First-principles data

amorphous In-Ga-Zn-O (In:Ga:Zn = 2:1:3), Zn atom (bonded to 4 O; 2.82 Å from the defect) at an O vacancy with one H 2.6 Å away (charge -1; as H on metal; the missing O was bonded to 3 In and 1 Zn; the metals nearest to the vacant site are In at 1.8 Å, Zn at 2.3 Å, In at 2.3 Å, In at 2.6 Å and Zn at 2.8 Å) by LAK on r2SCAN geometries (remark: such values missed their lab check; a learned potential made the glass; it may ionize in a larger cell; metals trap two of the electrons, and in HSE06 such forms are almost never as stable as charge +1) => quadrupole coupling C_Q of ⁶⁷Zn 19.6 MHz